Computed values

At the scalar-relativistic CCSD(T) level, an isolated pair of neutral Fe and Pt atoms (lowest electronic state found, head-on collision, by centre-of-mass energy) (remark: not checked against measurements; lacks spin-orbit coupling, which matters here; less sure, as one determinant describes the pair poorly) shows a distance of closest approach r0 at E = 1 eV of 1.748 Å, a distance of closest approach r0 at E = 3 eV of 1.677 Å and a distance of closest approach r0 at E = 10 eV of 1.526 Å.
According to scalar-relativistic CCSD(T), an isolated pair of neutral Ar and Xe atoms (lowest electronic state found, head-on collision, by centre-of-mass energy) (remark: the same calculation in r2SCAN missed its lab check on noble gases' repulsion below 80 eV) has a distance of closest approach r0 at E = 1 eV of 2.711 Å, a distance of closest approach r0 at E = 3 eV of 2.372 Å, a distance of closest approach r0 at E = 10 eV of 1.967 Å, a distance of closest approach r0 at E = 30 eV of 1.569 Å, a distance of closest approach r0 at E = 100 eV of 1.189 Å and a distance of closest approach r0 at E = 300 eV of 0.875 Å.
According to scalar-relativistic PBE0, an isolated pair of neutral Ti and Cu atoms (lowest electronic state found, head-on collision, by centre-of-mass energy) (remark: not checked against measurements) has a distance of closest approach r0 at E = 1000 eV of 0.516 Å and a distance of closest approach r0 at E = 3000 eV of 0.3539 Å.
At the scalar-relativistic CCSD(T) level, the Ca + Mo system (two neutral atoms in free space) (head-on impact, CM-frame energies, lowest electronic state obtained) (remark: not checked against measurements; less sure, as one determinant describes the pair poorly) shows a distance of closest approach r0 at E = 1 eV of 2.341 Å and a distance of closest approach r0 at E = 3 eV of 1.925 Å.
At the scalar-relativistic r²SCAN level, an isolated pair of neutral P and Ba atoms (lowest electronic state found, head-on collision, by centre-of-mass energy) (remark: not checked against measurements) shows a distance of closest approach r0 at E = 1000 eV of 0.575 Å and a distance of closest approach r0 at E = 3000 eV of 0.3869 Å.
At the scalar-relativistic MP2 level, the Sc + Ag system (two neutral atoms in free space) (head-on impact, CM-frame energies, lowest electronic state obtained) (remark: not checked against measurements) shows a distance of closest approach r0 at E = 1 eV of 1.954 Å, a distance of closest approach r0 at E = 3 eV of 1.815 Å, a distance of closest approach r0 at E = 10 eV of 1.577 Å, a distance of closest approach r0 at E = 30 eV of 1.327 Å, a distance of closest approach r0 at E = 100 eV of 1.049 Å and a distance of closest approach r0 at E = 300 eV of 0.815 Å.
According to scalar-relativistic ωB97M-V, the Rh + Sb system (two neutral atoms in free space) (head-on impact, CM-frame energies, lowest electronic state obtained) (remark: not checked against measurements) has a distance of closest approach r0 at E = 1 eV of 1.918 Å, a distance of closest approach r0 at E = 3 eV of 1.839 Å, a distance of closest approach r0 at E = 10 eV of 1.680 Å, a distance of closest approach r0 at E = 30 eV of 1.480 Å, a distance of closest approach r0 at E = 100 eV of 1.219 Å and a distance of closest approach r0 at E = 300 eV of 0.965 Å.
At the scalar-relativistic ωB97M-V level, the As + I system (two neutral atoms in free space) (head-on impact, CM-frame energies, lowest electronic state obtained) (remark: not checked against measurements) shows a distance of closest approach r0 at E = 1000 eV of 0.669 Å and a distance of closest approach r0 at E = 3000 eV of 0.472 Å.
According to scalar-relativistic r²SCAN, an isolated pair of neutral Pd and La atoms (lowest electronic state found, head-on collision, by centre-of-mass energy) (remark: not checked against measurements; r2SCAN's free La atom has a configuration that isn't the lowest in CCSD(T)) has a distance of closest approach r0 at E = 1 eV of 1.806 Å, a distance of closest approach r0 at E = 3 eV of 1.744 Å, a distance of closest approach r0 at E = 10 eV of 1.614 Å, a distance of closest approach r0 at E = 30 eV of 1.431 Å and a distance of closest approach r0 at E = 100 eV of 1.194 Å.
According to scalar-relativistic PBE0, the O + P system (two neutral atoms in free space) (head-on impact, CM-frame energies, lowest electronic state obtained) (remark: not checked against measurements) has a distance of closest approach r0 at E = 1 eV of 1.142 Å, a distance of closest approach r0 at E = 3 eV of 1.112 Å, a distance of closest approach r0 at E = 10 eV of 1.037 Å, a distance of closest approach r0 at E = 30 eV of 0.918 Å, a distance of closest approach r0 at E = 100 eV of 0.737 Å and a distance of closest approach r0 at E = 300 eV of 0.513 Å.
At the scalar-relativistic MP2 level, the Ni + Hg system (two neutral atoms in free space) (head-on impact, CM-frame energies, lowest electronic state obtained) (remark: not checked against measurements; far from CCSD(T), as second order isn't enough) shows a distance of closest approach r0 at E = 1 eV of 2.019 Å.
According to scalar-relativistic MP2, the Xe + Os system (two neutral atoms in free space) (head-on impact, CM-frame energies, lowest electronic state obtained) (remark: not checked against measurements) has a distance of closest approach r0 at E = 300 eV of 1.023 Å, a distance of closest approach r0 at E = 1000 eV of 0.765 Å and a distance of closest approach r0 at E = 3000 eV of 0.563 Å.
At the scalar-relativistic r²SCAN level, the Si + Sc system (two neutral atoms in free space) (head-on impact, CM-frame energies, lowest electronic state obtained) (remark: not checked against measurements) shows a distance of closest approach r0 at E = 1000 eV of 0.4349 Å and a distance of closest approach r0 at E = 3000 eV of 0.2785 Å.
At the scalar-relativistic PBE0 level, the N + Y system (two neutral atoms in free space) (head-on impact, CM-frame energies, lowest electronic state obtained) (remark: not checked against measurements) shows a distance of closest approach r0 at E = 1000 eV of 0.4135 Å and a distance of closest approach r0 at E = 3000 eV of 0.2659 Å.
According to scalar-relativistic ωB97M-V, the Os + Au system (two neutral atoms in free space) (head-on impact, CM-frame energies, lowest electronic state obtained) (remark: not checked against measurements) has a distance of closest approach r0 at E = 300 eV of 1.016 Å, a distance of closest approach r0 at E = 1000 eV of 0.780 Å and a distance of closest approach r0 at E = 3000 eV of 0.590 Å.
According to scalar-relativistic r²SCAN, the Br + La system (two neutral atoms in free space) (head-on impact, CM-frame energies, lowest electronic state obtained) (remark: not checked against measurements) has a distance of closest approach r0 at E = 300 eV of 0.943 Å, a distance of closest approach r0 at E = 1000 eV of 0.689 Å and a distance of closest approach r0 at E = 3000 eV of 0.4855 Å.
According to scalar-relativistic ωB97M-V, the Ni + Pt system (two neutral atoms in free space) (head-on impact, CM-frame energies, lowest electronic state obtained) (remark: not checked against measurements; lacks spin-orbit coupling, which matters here) has a distance of closest approach r0 at E = 1 eV of 1.768 Å, a distance of closest approach r0 at E = 3 eV of 1.690 Å, a distance of closest approach r0 at E = 10 eV of 1.537 Å, a distance of closest approach r0 at E = 30 eV of 1.337 Å and a distance of closest approach r0 at E = 100 eV of 1.089 Å.
At the scalar-relativistic Hartree-Fock level, the B + Ni system (two neutral atoms in free space) (head-on impact, CM-frame energies, lowest electronic state obtained) (remark: not checked against measurements) shows a distance of closest approach r0 at E = 10 eV of 1.146 Å, a distance of closest approach r0 at E = 30 eV of 0.899 Å, a distance of closest approach r0 at E = 100 eV of 0.683 Å, a distance of closest approach r0 at E = 300 eV of 0.502 Å, a distance of closest approach r0 at E = 1000 eV of 0.3178 Å and a distance of closest approach r0 at E = 3000 eV of 0.196 Å.
According to scalar-relativistic r²SCAN, an isolated pair of neutral Ge and Lu atoms (lowest electronic state found, head-on collision, by centre-of-mass energy) (remark: not checked against measurements) has a distance of closest approach r0 at E = 1 eV of 1.947 Å, a distance of closest approach r0 at E = 3 eV of 1.829 Å, a distance of closest approach r0 at E = 10 eV of 1.623 Å, a distance of closest approach r0 at E = 30 eV of 1.388 Å, a distance of closest approach r0 at E = 100 eV of 1.120 Å and a distance of closest approach r0 at E = 300 eV of 0.883 Å.
According to scalar-relativistic PBE0, the Nb + Mo system (two neutral atoms in free space) (head-on impact, CM-frame energies, lowest electronic state obtained) (remark: not checked against measurements) has a distance of closest approach r0 at E = 1000 eV of 0.666 Å and a distance of closest approach r0 at E = 3000 eV of 0.4728 Å.
According to scalar-relativistic PBE0, the C + Ru system (two neutral atoms in free space) (head-on impact, CM-frame energies, lowest electronic state obtained) (remark: not checked against measurements) has a distance of closest approach r0 at E = 1 eV of 1.223 Å, a distance of closest approach r0 at E = 3 eV of 1.189 Å, a distance of closest approach r0 at E = 10 eV of 1.105 Å, a distance of closest approach r0 at E = 30 eV of 0.976 Å, a distance of closest approach r0 at E = 100 eV of 0.794 Å and a distance of closest approach r0 at E = 300 eV of 0.606 Å.
At the scalar-relativistic LDA level, the Mn + Rb system (two neutral atoms in free space) (head-on impact, CM-frame energies, lowest electronic state obtained) (remark: not checked against measurements) shows a distance of closest approach r0 at E = 1000 eV of 0.573 Å and a distance of closest approach r0 at E = 3000 eV of 0.3958 Å.
According to scalar-relativistic PBE0, the C + Se system (two neutral atoms in free space) (head-on impact, CM-frame energies, lowest electronic state obtained) (remark: not checked against measurements) has a distance of closest approach r0 at E = 1 eV of 1.276 Å, a distance of closest approach r0 at E = 3 eV of 1.241 Å, a distance of closest approach r0 at E = 10 eV of 1.151 Å, a distance of closest approach r0 at E = 30 eV of 1.008 Å, a distance of closest approach r0 at E = 100 eV of 0.788 Å and a distance of closest approach r0 at E = 300 eV of 0.566 Å.
At the scalar-relativistic LDA level, the Y + Zr system (two neutral atoms in free space) (head-on impact, CM-frame energies, lowest electronic state obtained) (remark: not checked against measurements) shows a distance of closest approach r0 at E = 1000 eV of 0.646 Å and a distance of closest approach r0 at E = 3000 eV of 0.4635 Å.
At the scalar-relativistic LDA level, the Se + Mo system (two neutral atoms in free space) (head-on impact, CM-frame energies, lowest electronic state obtained) (remark: not checked against measurements) shows a distance of closest approach r0 at E = 1000 eV of 0.625 Å and a distance of closest approach r0 at E = 3000 eV of 0.4508 Å.
At the scalar-relativistic Hartree-Fock level, the Ru + W system (two neutral atoms in free space) (head-on impact, CM-frame energies, lowest electronic state obtained) (remark: not checked against measurements) shows a distance of closest approach r0 at E = 300 eV of 0.944 Å, a distance of closest approach r0 at E = 1000 eV of 0.718 Å and a distance of closest approach r0 at E = 3000 eV of 0.528 Å.
At the scalar-relativistic r²SCAN level, the Tc + Cs system (two neutral atoms in free space) (head-on impact, CM-frame energies, lowest electronic state obtained) (remark: not checked against measurements; r2SCAN's free Tc atom has a configuration that isn't the lowest in CCSD(T)) shows a distance of closest approach r0 at E = 1 eV of 2.208 Å, a distance of closest approach r0 at E = 3 eV of 2.002 Å, a distance of closest approach r0 at E = 10 eV of 1.768 Å, a distance of closest approach r0 at E = 30 eV of 1.526 Å and a distance of closest approach r0 at E = 100 eV of 1.240 Å.
At the scalar-relativistic CCSD(T) level, an isolated pair of neutral S and Ta atoms (lowest electronic state found, head-on collision, by centre-of-mass energy) (remark: not checked against measurements; lacks spin-orbit coupling, which matters here) shows a distance of closest approach r0 at E = 1 eV of 1.647 Å, a distance of closest approach r0 at E = 3 eV of 1.601 Å, a distance of closest approach r0 at E = 10 eV of 1.487 Å, a distance of closest approach r0 at E = 30 eV of 1.309 Å and a distance of closest approach r0 at E = 300 eV of 0.813 Å.
At the scalar-relativistic LDA level, the F + Hg system (two neutral atoms in free space) (head-on impact, CM-frame energies, lowest electronic state obtained) (remark: not checked against measurements) shows a distance of closest approach r0 at E = 1 eV of 1.578 Å, a distance of closest approach r0 at E = 3 eV of 1.509 Å, a distance of closest approach r0 at E = 10 eV of 1.369 Å, a distance of closest approach r0 at E = 30 eV of 1.188 Å, a distance of closest approach r0 at E = 100 eV of 0.951 Å and a distance of closest approach r0 at E = 300 eV of 0.729 Å.
According to scalar-relativistic ωB97M-V, the Hf + Bi system (two neutral atoms in free space) (head-on impact, CM-frame energies, lowest electronic state obtained) (remark: not checked against measurements; lacks spin-orbit coupling, which matters here) has a distance of closest approach r0 at E = 1 eV of 2.119 Å, a distance of closest approach r0 at E = 3 eV of 2.028 Å, a distance of closest approach r0 at E = 10 eV of 1.843 Å, a distance of closest approach r0 at E = 30 eV of 1.598 Å and a distance of closest approach r0 at E = 100 eV of 1.298 Å.
According to scalar-relativistic MP2, the Mo + Pd system (two neutral atoms in free space) (head-on impact, CM-frame energies, lowest electronic state obtained) (remark: not checked against measurements; less sure, as one determinant describes the pair poorly) has a distance of closest approach r0 at E = 1 eV of 1.874 Å and a distance of closest approach r0 at E = 3 eV of 1.782 Å.
According to scalar-relativistic ωB97M-V, an isolated pair of neutral Mo and Tl atoms (lowest electronic state found, head-on collision, by centre-of-mass energy) (remark: not checked against measurements) has a distance of closest approach r0 at E = 300 eV of 0.987 Å, a distance of closest approach r0 at E = 1000 eV of 0.742 Å and a distance of closest approach r0 at E = 3000 eV of 0.541 Å.